Computed values

La₂PbHfO₆ in P4/mmm was studied in GGA-PBE (remark: doubtful: it includes the strain energy of another functional's geometry), where its E_f equals -2.32 eV atom⁻¹.
Ag5CuBi2 in Pmm2 was studied in GGA-PBEsol, where its E_f equals 0.09 eV atom⁻¹.
Within LAK, PdNi₃GeSi₃ in Pm (remark: doubtful: it includes the strain energy of another functional's geometry) is found to have an E_f of -0.25 eV atom⁻¹.
IrCoAl₂ in Fm3̄m was studied in GGA-PBE, where its E_f equals -0.78 eV atom⁻¹.
CdGe₄S₅ in I4/mmm was studied in vdW-DF-C09, where its E_f equals -0.60 eV atom⁻¹.
Within PET-OMat-S (machine-learned potential), RuPdNi2Si2Ge2 in Pm is found to have an E_f of -0.39 eV atom⁻¹.
Sc₂BN₃ in P3̄m1 was studied in GGA-PBEsol, where its E_f equals -0.94 eV atom⁻¹.
Within PBE+D3(BJ), AgCuF₂ in P4/mmm is found to have an E_f of -0.75 eV atom⁻¹.